Q: What does DFT-r2SCAN give for Re2MnB2 [Immm]?
A: The cell volume per atom is 10.1 Å^3/atom.

Q: What does DFT-r2SCAN give for UPtAs [P63mc]?
A: The largest local moment is 2.58 Bohr magnetons, the magnetization is 0.55 T, the absolute value of the spin polarization at EF is 79 % and the min(E_non-FM) − EFM is 4.7 meV per magnetic atom.

Q: What does DFT-PBE give for Cs2HfSe3 [Cmcm, orthorhombic]?
A: The magnetization M is 0.00 Bohr magnetons per atom.

Task: estimate the DFT-PBE result for B5NbTa4 [Cmcm, orthorhombic].
Answer: computed band gap 0.00 eV